Computed values

GeCSi10 [Cm] by r²SCAN → K0 102 GPa
(11-20) CuTa surface [R-3m], 5.5 Å film by PBEsol → E_surf 2.16 J m-2
(110) BeTe surface [F-43m], 5.9 Å film by PBE → ionization potential 5.40 eV
CeTe3 [Cmcm], sheet, 1 layer by rev-vdW-DF2 → near-EF spin polarization 82.01 %, maximum local spin moment 0.618 Bohr magnetons
RhBaSrO4 [I4mm] by HSE06 (remark: doubtful) → maximum local spin moment 0.656 Bohr magnetons
Ba2SrP2O8 [R-3m], neutral Ba vacancy, 26-atom cell, from the pure elements by MACE-MPA-0 (machine-learned potential) → defect formation energy 8.08 eV
Li2SiGeTa2O10 [C2] by SevenNet-l3i5 (machine-learned potential) → highest zone-center phonon frequency of the computed cell 963.6 cm^-1, mixing enthalpy with respect to C2/c LiGeTaO5 and C2/c LiSiTaO5 2.782 meV/atom
ordered In0.75Ga0.25N [P-43m] by PET-MAD-S 1.6 (machine-learned potential) → K0 149 GPa
PdPtSi2 [Pmc21], Ga atom occupying a Pt lattice site (Ga_Pt), 1 in 8 by PBEsol → energy of substitution 2.66 eV
(110) LuYN2 surface [P4/mmm], 7.1 Å film by PBE → electron affinity (EA) 2.81 eV
cubic SnBaO3, K atom occupying a Ba lattice site (K_Ba), 1 in 8 by PBE → a-axis length 4.180 Å, mean distance between the dopant and its 12 nearest neighbours 3.012 Å, ΔV_atom/V_atom -0.144 %
VTiO4 [P-421m] by PBE → N(E) within ~0.4 eV of EF 0.396 states/eV per atom, near-EF spin polarization 89.57 %, maximum local spin moment 0.962 Bohr magnetons
(001) GaLiO2 surface [I41/amd], 4.3 Å film by LDA → ionization potential 6.08 eV
ordered CuIn0.5Al1.5 [Fmm2] by PET-OMat-S (machine-learned potential) → lowest Γ-point phonon frequency excluding acoustic modes (imaginary reported as negative) 94.80 cm^-1
tetragonal CaC2 by LAK (remark: doubtful: it includes the strain energy of another functional's geometry) → formation energy per atom -0.23 eV per atom [measured: formation enthalpy = -62.78 kJ/mol]
(100) SnZnO3 surface [C2/m], 19.0 Å film by rigid-ion Morse (force field) → E_surf 1.03 J m-2
SnGeSb2Te5 [Cm] by HSE06 → calculated electronic band gap 0.00 eV
AlCr3O4Cl4 [Amm2] by rev-vdW-DF2 → me* 1.58 m_e
(10-11) Ag2Au surface [P-3m1], 7.2 Å film by EAM (force field) → E_surf 0.92 J m-2
TiO2(B) by r²SCAN → calculated electronic band gap 3.20 eV [measured: band gap = 3.0 eV (TiO2 (B), n-type)]
Na2HCl, (11-20) film, about 7 Å thick ({110} on the underlying cubic axes) by PBE → calculated electronic band gap 3.33 eV
HfTiCSi [Pmn21], (100) surface, 4.6 Å film by PBEsol → E_surf 2.35 J m-2
(100) ZnCd2S2Se surface [I-4m2], 8.1 Å film by PBEsol → calculated min. direct gap 1.520 eV
LiBiO3 [R-3] by PBEsol → V/N 12.5 Å3/atom
θ-Al2Cu [I4/mcm], (100) surface, 5.9 Å film by LDA → E_surf 1.54 J m-2
Ti2Si3C5 [P3m1], Nb atom occupying a Ti lattice site (Nb_Ti) (site 1 of 2), 16.7% Nb by PBE → a-axis length 3.186 Å, lattice constant c 13.23 Å, mean distance between the dopant and its 4 nearest neighbours 2.036 Å, ΔV_atom/V_atom 0.616 %
LaSrI4, (001) film, about 9 Å thick, with Se for the outermost I by PBE → vacuum work function 3.48 eV
InSb, (110) film, about 9 Å thick, with N for the outermost Sb by PBE → nearest-neighbor distance averaged over all atoms 2.407 Å, thickness d from the bottommost to the topmost atom 5.461 Å, substituent–host nearest-neighbor distance in the film 2.128 Å
AlInN2 [P3m1] by PBE → V/N 13.3 Å3/atom
(100) TiSi surface [Cmmm], 7.2 Å film by PBEsol → vacuum work function 3.96 eV
Ga3AlO6 [Cm], neutral O vacancy (site 5 of 6), 30-atom cell, from the pure elements by MACE-MPA-0+D3(BJ) (machine-learned potential) → defect formation energy 4.87 eV
NiFeB2 [Pmc21] by PBEsol → N(E) within ~0.4 eV of EF 0.443 states/eV per atom